Calculated properties

Formula; Space group; Case; measured; Functional; Remark; Electron affinity [eV]
(100)-oriented AlCu3In2O6 surface; C2/m; 7.0 Å film; -; revPBE+D3(BJ); -; 5.34
In2GaSb3; P3m1; (11-20) surface, 9.0 Å film; -; r²SCAN; -; 3.87
(11-20)-oriented ordered Mg0.5Zn0.5Se surface; P3m1; 6.2 Å film; -; PBE0@PBE; -; 2.83
(001)-oriented α-O2Te surface; -; 7.4 Å film; -; GGA-PBEsol; -; 2.79
(11-20)-oriented Al2O3 surface; R3m; 9.1 Å film; Al2O3 (phase not stated): electron affinity = 1 eV; r²SCAN; -; 2.85
(11-20)-oriented BeS2SeZn2 surface; P3m1; 7.5 Å film; -; r²SCAN; -; 3.01
Al3PAs2; I-4m2; (100) surface, 3.9 Å film; -; HSE06@PBE; -; 3.46
(100)-oriented Ge2HfPt surface; Pmn21; 3.9 Å film; -; GGA-PBEsol; -; 4.04
(010)-oriented ordered Ga0.75Al0.25As surface; Cm; 4.1 Å film; -; SCAN; -; 3.72
(11-20)-oriented BeMgO2 surface; P3m1; 6.1 Å film; -; LDA; -; 2.45
In2GaS3; -; sheet; -; GGA-PBE; -; 4.43
HfZrO4; Pmmn; (100) surface, 5.4 Å film; -; HSE06@PBE; -; 1.52
Hf2S6Ti; C2/m; 2D form, 1 layer; -; r2SCAN+D3(BJ); -; 5.60
AlAuSe2; Pmn21; 2D form, 3 layers; -; PBE+D3(BJ); doubtful; 4.63
InS2Se2Ta; Pm; 2D form, 2 layers; -; LDA; doubtful: the smearing may have much effect on the result; 5.73
(101)-oriented CdIn2Se4 surface; I-42m; 10.4 Å film; -; HSE06@PBE; -; 4.47